First-principles data

[r2SCAN+rVV10//rev-vdW-DF2] RuF5/RuAl(100) (Al termination, CH3CH(CH2)CH3 precoverage 2.8 nm⁻²), slab cell with a surface area of 1.07 nm² (remark: the same calculation in rev-vdW-DF2 missed its lab check on clean surfaces; it may split as it lands): adsorption energy ΔE_ads (exothermic negative) = -8.92 eV, change in adsorption energy relative to the clean surface (positive = weaker binding) = 0.29 eV
[HSE06-D3//r2SCAN+rVV10] CoCp(CO)2 adsorbed on hydroxylated wurtzite ZnO(0001), with 5.6 bridging OH per nm², coverage 0.92 per nm², intact (remark: not checked against measurements; the slab has an unscreened polarization field; a bond of the surface opens): adsorbate binding energy Eb (more negative = stronger binding) = -1.92 eV